Simulation summary

| crystal | space group | case | method | remark | result |
|---|---|---|---|---|---|
| monoclinic Y8IrAg2 | C2/m | - | DFT-r2SCAN | - | electric field gradient V_zz at Ir -12.9 ×10²¹ V/m²; EFG asymmetry parameter η at the Ir site 0.57; modulus of the iridium nuclear quadrupole coupling e²Qq/h 255 MHz; Ir NQR frequency ν_NQR (highest line) 134 MHz |
| orthorhombic ZrNi2Ir | Pmmn | - | DFT-r2SCAN | - | electric field gradient V_zz at Ir -16.0 ×10²¹ V/m²; EFG asymmetry parameter η at the Ir site 0.61; modulus of the iridium nuclear quadrupole coupling e²Qq/h 316 MHz; Ir NQR frequency ν_NQR (highest line) 168 MHz |
| monoclinic C7H5FeNO5 | P2_1/c | - | r2SCAN+rVV10 shifted to the HSE06 gap | - | α_dir(589 nm) 9.3 per μm |
| triclinic Na2HfSi2O7 | P-1 | Al substitutional on Hf, growth conditions most conducive to defect formation | r2SCAN with HSE06 band edges | further charges may be stable | midgap formation energy 0.55 eV |
| triclinic SrYMnS4 | P-1 | - | r2SCAN shifted to the HSE06 gap | - | long-wavelength index of refraction 2.56; electronic contribution to the dielectric constant 6.58; n at 589 nm 2.65; optical anisotropy Δn in the long-wavelength limit 0.380; birefringence value (Δn) at λ = 589 nm 0.695; direct absorption edge (α = 1 μm⁻¹) 1.70 eV |
| rhombohedral Mg4TeSe3 | R3m | Mn substitutional on Mg, 3a site (0, 0, 0), most favorable growth conditions for the defect | r2SCAN+rVV10 with HSE06 band edges | - | midgap formation energy 0.06 eV |
| C6H12Cl4Hg2N4 | Fddd | - | r2SCAN+rVV10 | - | electric field gradient V_zz at Hg -40.9 ×10²¹ V/m²; EFG asymmetry parameter η at the Hg site 0.03; modulus of the mercury nuclear quadrupole coupling e²Qq/h 382 MHz; Hg NQR frequency ν_NQR (highest line) 191 MHz |
| rhombohedral Mn2ScInO6 | R3 | - | r2SCAN + SOC | - | MCA constant 0.037 MJ/m³; MCA energy 0.013 meV per magnetic atom |
| orthorhombic NbPtTe5 | Cmcm | - | r2SCAN+rVV10 | - | electric field gradient V_zz at Pt -5.00 ×10²¹ V/m²; EFG asymmetry parameter η at the Pt site 0.26 |
| PuNi | Cmcm | - | DFT-r2SCAN | - | a* value 0.00 |
| HfGeO4 | I41/a | Al on Ge's site, in the growth that favours it most | r2SCAN with HSE06 band edges | - | formation energy E_f of the defect with charge +3 for a Fermi level at the top of the valence band 1.09 eV; formation energy E_f of the defect with charge 0 for a Fermi level at the top of the valence band 1.87 eV; formation energy E_f of the defect with charge -1 for a Fermi level at the top of the valence band 3.02 eV |
| monoclinic Mg2ScNb3N6 | C2/m | - | DFT-r2SCAN | - | light transmittance τ_v of a 10 nm layer 64 % |
| orthorhombic LiAlB14 | Imma | temperature: 600 K | DFT-r2SCAN | - | phonon frequency below which 50% of the heat is carried 394 cm^-1 |
| orthorhombic Sr3IrIn | Pmmn | 193Ir Mössbauer spectrum | DFT-r2SCAN | - | quadrupolar splitting for Ir 1.69 mm/s; electric field gradient V_zz at Ir 9.86 ×10²¹ V/m²; EFG asymmetry parameter η at the Ir site 0.84 |
| tetragonal HfVGa | I4/mmm | - | r2SCAN + SOC | - | MCA constant 0.68 MJ/m³; MCA energy 0.22 meV per magnetic atom |
| orthorhombic ScVO4 | Cmcm | Cl substitutional on O, Wyckoff site 8f, x = 0, y = 0.24, z = 0.04, optimal growth conditions for forming this defect | r2SCAN with HSE06 band edges | further charges may be stable | midgap formation energy 0.52 eV |
| monoclinic BaCaAl2 | C2/m | - | DFT-r2SCAN | - | Al–Al nearest-neighbor distance 2.59 Å; shortest Ca–Al distance 3.24 Å; shortest Ba–Al distance 3.62 Å |
| Cd2Sn2Sb3P | C2 | - | r2SCAN+rVV10 | - | one-dimensional r.m.s. amplitude of vibration of cadmium atoms at 298 K 0.143 Å; one-dimensional r.m.s. amplitude of vibration of tin atoms at 298 K 0.115 Å; one-dimensional r.m.s. amplitude of vibration of antimony atoms at 298 K 0.119 Å; one-dimensional r.m.s. amplitude of vibration of phosphorus atoms at 298 K 0.114 Å |
| LiAlGe | F-43m | Ge vacancy | DFT-HSE06 | further charges may be stable | ε(1+/0) − E_v 0.15 eV; donor ionization energy (1+/0) 0.27 eV |
| monoclinic Ca5Al | C2/m | - | DFT-r2SCAN | - | ħω_p 2.41 eV; root-mean-square Fermi velocity 3.57 ×10⁵ m/s; ρ_0 × λ 34.7 ×10⁻¹⁶ Ω m²; minimum plasma frequency 1.83 eV; highest plasma frequency ω_p in any direction 3.05 eV; ρ × λ (best axis) 27.3 ×10⁻¹⁶ Ω m² |
| G-La2Si2O7 | - | - | GW (G₀W₀@r2SCAN) | - | calculated minimum direct band gap 7.81 eV; calculated E_g (with SOC) 7.80 eV; calculated lowest direct bandgap including spin-orbit interaction 7.80 eV |
| monoclinic FeIr5 | P2/m | - | r2SCAN + SOC | - | Fe orbital moment for magnetization along [3 0 −1] 0.116 μ_B; Fe orbital moment for magnetization along [203] 0.078 μ_B |
| orthorhombic CsNpOsO6 | Imma | - | r2SCAN shifted to the HSE06 gap | - | α_dir(589 nm) 22 per μm |
| SrAgSb2 | P4/nmm | - | r2SCAN+rVV10 | - | light transmittance τ_v of a 10 nm layer 67 % |
| monoclinic ScSb3S6 | P2_1/m | hole carriers | r2SCAN + SOC | The undoped crystal's own electrons and holes change the coefficient by 10 μV/K or more up to 10¹⁸ per cm³ at 900 K, and the second set's often at heavier doping and lower temperature too. Those values hang on the gap, and on giving electrons and holes the same relaxation time. r2SCAN usually makes a gap too narrow. HSE06 gives these bands a gap of 1.38 eV | S (300 K, doping 1e+21 cm⁻³) 8 uV/K |
| YIrCuSi2 | I-4m2 | - | DFT-r2SCAN | - | EFG asymmetry parameter η at the Si site 0.05 |
| ZnO | P63mc | - | DFT-r2SCAN | - | one-dimensional r.m.s. amplitude of vibration of oxygen atoms at 298 K 0.085 Å |
| SrRuB | P4/nmm | - | r2SCAN+rVV10 | - | total magnetic moment per atom 0.00 μ_B/atom |
| orthorhombic CsIrTeO6 | Imma | - | DFT-r2SCAN | - | modulus of the iridium nuclear quadrupole coupling e²Qq/h 620 MHz; Ir NQR frequency ν_NQR (highest line) 317 MHz |
| a-SiN1.333 | - | C interstitial | DFT-HSE06 | this method failed its lab check in oxides; a learned potential made the glass | CTL standard deviation across sites, (+1/-1), relative to E_VBM 0.35 eV |
| RbEuHgSe3 | Cmcm | - | r2SCAN+rVV10 | - | EFG asymmetry parameter η at the Rb site 0.26; electric field gradient V_zz at Hg -18.5 ×10²¹ V/m²; EFG asymmetry parameter η at the Hg site 0.33 |
| triclinic CuC2NH2Br | P-1 | hole carriers | HSE06 + SOC | - | S (900 K, doping 1e+18 cm⁻³) 741 uV/K; S (900 K, doping 1e+19 cm⁻³) 542 uV/K; S (900 K, doping 1e+20 cm⁻³) 343 uV/K; S (900 K, doping 1e+21 cm⁻³) 141 uV/K |